r2SCAN run on Mg1 N4 Ta2 Zr1 [P-3m1], rich: N finished: surface energy of the lowest termination of the easiest face at the N-rich limit = 2.00 J/m², work function of the lowest termination of the easiest face at the N-rich limit = 2.75 eV
r2SCAN run on B1 Co2 Mn1 [Pnma], (121)-oriented surface finished: surface energy = 2.76 J/m2